First-principles data

1. Th2LiSi2 [P4/mbm]: DFT-r2SCAN field gradient's asymmetry (Si) 0.84